First-principles data

- AuCu3-type YTl3 (Pm-3m): r²SCAN density of states within about 0.2 eV of the Fermi energy 0.506 states/eV per atom, avg. Fermi velocity vF 6.915 10⁵ m/s, Voigt–Reuss–Hill shear modulus 18.32 GPa, Hill Young's modulus EH 49.43 GPa, elastic stiffness constant C11 73.70 GPa, elastic stiffness constant C12 44.90 GPa
- CaRh2Zn2B (P4/mmm): GGA-PBEsol basal-plane ρλ 15.88 10⁻¹⁶ Ω m², (ρλ)_c 15.04 10⁻¹⁶ Ω m², Poisson's ratio (Voigt–Reuss–Hill average) 0.267, polycrystalline longitudinal sound velocity 5.634 km/s, transverse acoustic velocity vT in polycrystalline form 3.175 km/s, Debye temperature (elastic) 421.8 K
- Ti₆Sn₂O (No. 225): r²SCAN+rVV10 ΔEf -0.9 eV/atom
- NaGaS₂ (No. 140): PET-OMat-S (machine-learned potential) bulk modulus B0 30 GPa